Simulation summary

| Formula | System | Method | Remark | Result |
|---|---|---|---|---|
| non-crystalline ZnSnO3 | reaction Zn-O + H2 → Zn-H + H-O of one molecule with one Zn-O bond, at one 2 Å bond of the attacked ZnO4 unit, selected for low transition-state energy, the leaving O bound to 1 Zn and 2 Sn at 102° and 117° from the bond | PBE0-D3(BJ) on r²SCAN+rVV10 geometries | a learned potential made the glass; reducing the cations instead may be far more favourable | calculated transition-state band gap at Γ 2.93 eV; calculated E_g(Γ) of the product cell 2.60 eV |
| a-SiO_x with x = 1.5 (simulation cell: Si44O66) | reaction Si-Si + H2 → Si-H + H-Si of one molecule with one Si-Si bond, for cleavage of one 2.36 Å bond chosen for its low TS energy, with attack on Si bound to 2 O and 2 Si, the leaving-group Si joined to 2 O and 2 Si at 97°, 115° and 117° to the cleaved bond | PBE0-D3(BJ) on r²SCAN+rVV10 geometries | the glass is a bond-switching model; the highest of 2 saddles | calculated transition-state band gap at Γ 4.42 eV |